DFT results

crystal; space group; theory; remark; ΔHf [eV per atom]
WRhPtNi; I-4m2; DFT-r2SCAN; -; -0.25
In2ZnZr3; P4/mmm; vdW-DF-cx; doubtful: it includes the strain energy of another functional's geometry; -0.34
Cu6Ca3As3Sb2P; P31m; DFT-r2SCAN; -; -0.46
Ni5SiSe2; I4/mmm; DFT-r2SCAN; doubtful: it includes the strain energy of another functional's geometry; -0.42